A15 AuV$_{3}$ in Pm$\bar{3}$n by HSEsol => theoretical band gap 0.00 eV [experiment: band gap = 0 eV (A15, a metal, no gap)]
Ca3Sc3Si2TaO14 in P321 by Hartree-Fock => theoretical band gap 14.82 eV
ordered Cs$_{2}$Zn$_{0.5}$Cd$_{0.5}$SbH in Pm, under uniaxial strain of -1% in the [001] direction by r2SCAN => theoretical band gap 1.60 eV
Mg2Mo3O8 in C2/m by HSE06 (remark: doubtful) => theoretical band gap 0.36 eV